Calculated properties

thallium yttrium telluride (TlYTe2) [R-3m, rhombohedral], temp. 300 K | r2SCAN+rVV10 | lattice thermal conductivity 1.4 W/(m K) | isotopically pure lattice thermal conductivity 1.4 W/(m K) | lattice thermal conductivity in 100 nm grains 0.99 W/(m K) | lattice thermal diffusivity 1.1 mm²/s | isochoric heat capacity 1.19 MJ/(m³ K) | heat capacity weighted anharmonic linewidth percent of frequency 2.9
sodium aluminum molybdenum oxide (NaAlMo2O8) [C2/c, monoclinic], temp. 300 K | DFT-r2SCAN | lattice thermal conductivity (a) 2.5 W/(m K) | lattice thermal conductivity (b) 1.5 W/(m K) | lattice thermal conductivity (c) 1.1 W/(m K)
strontium arsenide (Sr3As2) [Pnma, orthorhombic], temp. 300 K | r2SCAN+rVV10 | lattice thermal conductivity 1.5 W/(m K) | isotopically pure lattice thermal conductivity 1.5 W/(m K) | lattice thermal conductivity in 100 nm grains 1.2 W/(m K) | lattice thermal diffusivity 1.2 mm²/s | isochoric heat capacity 1.27 MJ/(m³ K) | heat capacity weighted anharmonic linewidth percent of frequency 1.8
strontium copper chromium sulfide (SrCuCrS3) [P21/m, monoclinic], temp. 300 K | DFT-r2SCAN | lattice thermal conductivity 3.0 W/(m K) | isotopically pure lattice thermal conductivity 3.0 W/(m K) | lattice thermal conductivity in 100 nm grains 2.0 W/(m K) | lattice thermal diffusivity 1.5 mm²/s | isochoric heat capacity 1.98 MJ/(m³ K) | heat capacity weighted anharmonic linewidth percent of frequency 2.5